When the Σ83 (119)[1-10] symmetric tilt grain boundary in fcc Ir is calculated with r²SCAN, the minimum Ir-Ir internuclear distance is 2.41 angstrom. When an O atom (bonded to 1 In and 3 Ga; 2.76 Å from the defect) at an O vacancy holding one H (charge +1; as H on metal; the missing O was bonded to 3 In and 1 Zn; nearest metals In at 2.1 Å, In at 2.1 Å, In at 2.5 Å, Zn at 2.7 Å and Ga at 3.1 Å) in amorphous InGaZnO4 (cooled at 3 K/ps) is calculated with r²SCAN (remark: such values missed their lab check; a learned potential made the glass), the C_Q (e²qQ/h) of ¹⁷O is 2.65 MHz and the ηQ is 0.43. We ran r²SCAN on r²SCAN+rVV10 geometries on a C atom (bonded to 2 H, N and C; C-N 1.48 Å, C-C 1.54 Å) of intact adsorbed trimethyl(pyrrolidino)silane on Ru(0001) with a quarter monolayer of atomic oxygen adsorbed at hcp hollows in a (2×2) arrangement (at a coverage of 0.99/nm²) (remark: the hole is probably overscreened in this small cell) and found that its Q_Bader of C (final state, incl. core-hole charge) is -0.75 e and its number of electrons gained by the adsorbate on core-hole formation from Bader analysis, which overestimates the charge transfer is 0.37. We ran CCSD(T)//ωB97X-D3(BJ) on the gas-phase dissociation Zr(SiH3)Cl3 → ZrCl3 + SiH3 (remark: not checked against measurements) and found that its bond dissociation energy at 0 K is 2.36 eV.